DFT results

(010)-oriented S2SiTe3Y6 surface (C2/m), film thickness 12.2 Å by rev-vdW-DF2 -> density of states N(E) averaged over approximately EF ± 0.2 eV 0.554 states/eV per atom
CoFeNi3 (R3m) by r²SCAN -> density of states N(E) averaged over approximately EF ± 0.2 eV 0.874 states/eV per atom, DOS spin polarization near EF -69.00 %, shear modulus (VRH average) 89.91 GPa, VRH Young's modulus 235.8 GPa, elastic stiffness c11 372.1 GPa, elastic stiffness c12 147.0 GPa
Sc6Sn2O (Fm-3m), (111) surface, 5.1 Å film by GGA-PBEsol -> density of states N(E) averaged over approximately EF ± 0.2 eV 1.436 states/eV per atom
(110)-oriented Ag4Cu surface (I4/m), film thickness 13.4 Å by GGA-PBEsol -> density of states N(E) averaged over approximately EF ± 0.2 eV 0.285 states/eV per atom
(010)-oriented CaRhZn surface (Pnma), film thickness 13.1 Å by HSE -> density of states N(E) averaged over approximately EF ± 0.2 eV 0.328 states/eV per atom
(11-20)-oriented LaRhSr2 surface (R3m), film thickness 4.1 Å by HSE (remark: doubtful: the cells may differ in a second way, such as a distortion that only some of them made, so their differences needn't come from the stated change) -> density of states N(E) averaged over approximately EF ± 0.2 eV 1.041 states/eV per atom
GdSi, (010) slab, roughly 8 Å in thickness, outermost Gd sites occupied by Zr by r²SCAN -> density of states N(E) averaged over approximately EF ± 0.2 eV 0.451 states/eV per atom, DOS spin polarization near EF 8.45 %, maximum site-projected spin moment 7.144 μB
(11-20)-oriented BaPPd surface (P-6m2), film thickness 10.4 Å by GGA-PBEsol -> density of states N(E) averaged over approximately EF ± 0.2 eV 0.743 states/eV per atom
(11-20)-oriented CoGa4Ru2Sc surface (R-3m), film thickness 8.5 Å by GGA-PBEsol -> density of states N(E) averaged over approximately EF ± 0.2 eV 0.710 states/eV per atom
(010)-oriented AuCaInMg surface (Cmc21), film thickness 10.4 Å by TM -> density of states N(E) averaged over approximately EF ± 0.2 eV 0.535 states/eV per atom
(010)-oriented Al6Cu2NiPt surface (Cm), film thickness 8.3 Å by HSE -> density of states N(E) averaged over approximately EF ± 0.2 eV 0.254 states/eV per atom
CoRhTiZn (F-43m) by GGA-PBEsol -> density of states N(E) averaged over approximately EF ± 0.2 eV 0.195 states/eV per atom, ⟨vF⟩ 3.739 10⁵ m/s, shear modulus (VRH average) 89.41 GPa, VRH Young's modulus 234.7 GPa, elastic stiffness c11 298.8 GPa, elastic stiffness c12 163.2 GPa
Al2Cu2Pt (P3m1) by r²SCAN-L -> density of states N(E) averaged over approximately EF ± 0.2 eV 0.321 states/eV per atom
CeCu2LiP2 (P-3m1) by HSE -> density of states N(E) averaged over approximately EF ± 0.2 eV 0.033 states/eV per atom, DOS spin polarization near EF 9.84 %, maximum site-projected spin moment 0.976 μB
Zr3Pt2AuAl3 (P-62m) by HSE12s -> density of states N(E) averaged over approximately EF ± 0.2 eV 0.385 states/eV per atom
Pt5Rh2 (C2/m) by vdW-DF3-opt2 -> density of states N(E) averaged over approximately EF ± 0.2 eV 1.869 states/eV per atom
SbSc5Se5, (100) slab, ~12 Å thick, indexed on the ordered crystal's axes by vdW-DF2 -> density of states N(E) averaged over approximately EF ± 0.2 eV 0.535 states/eV per atom
(110)-oriented Cu4NiPt5 surface (P4/mmm), film thickness 3.8 Å by r²SCAN -> density of states N(E) averaged over approximately EF ± 0.2 eV 0.957 states/eV per atom, DOS spin polarization near EF -37.05 %, maximum site-projected spin moment 1.229 μB
(001)-oriented IrLaO4 surface (P21/c), film thickness 7.4 Å by GGA-PBEsol -> density of states N(E) averaged over approximately EF ± 0.2 eV 0.564 states/eV per atom
(001)-oriented MnSi2 surface (I4/mmm), film thickness 7.3 Å by BLYP+SOC -> density of states N(E) averaged over approximately EF ± 0.2 eV 0.821 states/eV per atom, maximum site-projected spin moment 0.116 μB, magnitude of the largest atomic orbital magnetic moment 0.003 μB
AlPd2, (001) slab, roughly 15 Å in thickness, outermost Pd sites occupied by Pt by vdW-DF3-opt1 (remark: doubtful) -> density of states N(E) averaged over approximately EF ± 0.2 eV 0.286 states/eV per atom
(100)-oriented BaGe2NiSn surface (I4mm), film thickness 6.9 Å by HSE -> density of states N(E) averaged over approximately EF ± 0.2 eV 0.435 states/eV per atom
(010)-oriented FeMnS3 surface (P21/m), film thickness 4.8 Å by GGA-PBEsol (remark: doubtful) -> density of states N(E) averaged over approximately EF ± 0.2 eV 0.505 states/eV per atom, DOS spin polarization near EF -24.93 %, maximum site-projected spin moment 1.974 μB
(001)-oriented CuGeZr surface (P4/nmm), film thickness 20.0 Å by GGA-PBEsol -> density of states N(E) averaged over approximately EF ± 0.2 eV 0.519 states/eV per atom
HfSeTa (P4/nmm), 2D slab, 2-layer-thick film by r²SCAN+D3(BJ) -> density of states N(E) averaged over approximately EF ± 0.2 eV 0.567 states/eV per atom
(100)-oriented NiS2 surface (Pnnm), film thickness 18.1 Å by DFT-LDA -> density of states N(E) averaged over approximately EF ± 0.2 eV 0.707 states/eV per atom
(11-20)-oriented C2GeV4Zn surface (P-6m2), film thickness 5.9 Å by HSE -> density of states N(E) averaged over approximately EF ± 0.2 eV 0.492 states/eV per atom
CuTiZr2 (P4/mmm) by HSE -> density of states N(E) averaged over approximately EF ± 0.2 eV 0.538 states/eV per atom, ⟨vF⟩ 3.218 10⁵ m/s
(001)-oriented Rh2Ti surface (Pnma), film thickness 15.6 Å by r²SCAN+SOC -> density of states N(E) averaged over approximately EF ± 0.2 eV 0.637 states/eV per atom
(110)-oriented GaOTi3 surface (Cmcm), film thickness 11.8 Å by GGA-PBEsol -> density of states N(E) averaged over approximately EF ± 0.2 eV 0.897 states/eV per atom
CNb2Sb (R-3m) by r²SCAN+SOC -> density of states N(E) averaged over approximately EF ± 0.2 eV 0.662 states/eV per atom, ⟨vF⟩ 4.265 10⁵ m/s
HfMo2Nb6 (C2/m) by GGA-PBEsol -> density of states N(E) averaged over approximately EF ± 0.2 eV 1.110 states/eV per atom